First-principles data

DFT-r2SCAN run on CoPt2Sn3 (P63/mmc), (10-10) surface finished: work function = 4.4 eV
DFT-r2SCAN run on TaNi5Be2 (P4/mmm), (113) surface, no spin finished: work function = 4.8 eV
DFT-r2SCAN run on rhombohedral B₂Mo(202̄5) (R3̄m, No. 166) finished: work function = 4.3 eV
r2SCAN+rVV10 run on C54 TiGe2 (Fddd), (100) surface finished: work function = 4.7 eV
DFT-r2SCAN run on tetragonal Fe₄N₃(101) (I4/mmm, No. 139) finished: work function = 4.6 eV
r2SCAN+rVV10 run on rhombohedral BrCPa₂(0001) (R3̄m, No. 166) finished: work function = 4.2 eV
DFT-r2SCAN run on Ir5Ge3 (Pbam), (010) surface finished: work function = 4.9 eV
DFT-r2SCAN run on tetragonal NbO₂(110) (I4₁/a, No. 88) finished: work function = 3.9 eV
DFT-r2SCAN run on CaRh2Ga2 (I4/mmm), (001) surface finished: work function = 2.6 eV
DFT-r2SCAN run on tetragonal GeIrNSc₂SrTh(001) (P4/nmm, No. 129) finished: work function = 1.8 eV
DFT-r2SCAN run on tetragonal Ge₂SiVW₄(111) (I4/mcm, No. 140) finished: work function = 4.5 eV
DFT-r2SCAN run on Zr5Sn3O (P63/mcm), (0001) surface finished: work function = 3.3 eV
DFT-r2SCAN run on Ti5Si3 (P63/mcm), (10-11) surface finished: work function = 3.5 eV; vs measured: Ti5Si3 (P63/mcm): work function 3.71 eV
DFT-r2SCAN run on CaRh2Si2 (I4/mmm), (001) surface finished: work function = 2.4 eV
DFT-r2SCAN run on monoclinic C₃Hf₂W(101̄) (C2/m, No. 12) finished: work function = 3.4 eV
r2SCAN+rVV10 run on LiRh4InGa4 (P4/m), (121) surface finished: work function = 4.7 eV
DFT-r2SCAN run on orthorhombic Be₂SiV₃(010) (Cmcm, No. 63) finished: work function = 4.9 eV
DFT-r2SCAN run on monoclinic LiOs₄Ta₅(101) (C2/m, No. 12) finished: work function = 4.6 eV
DFT-r2SCAN run on ScGe (Cmcm), (111) surface finished: work function = 4.2 eV
DFT-r2SCAN run on NiPt2Be3 (P-3m1), (01-11) surface finished: work function = 4.5 eV
DFT-r2SCAN run on AcSn3 (P63/mmc), (10-12) surface finished: work function = 3.7 eV
DFT-r2SCAN run on TiAu12 (Im-3), (110) surface finished: work function = 4.7 eV
DFT-r2SCAN run on ZrZnGa2 (I4/mmm), (114) surface finished: work function = 4.1 eV
DFT-r2SCAN run on cubic AlRuSc₂(110) (Fm3̄m, No. 225) finished: work function = 3.8 eV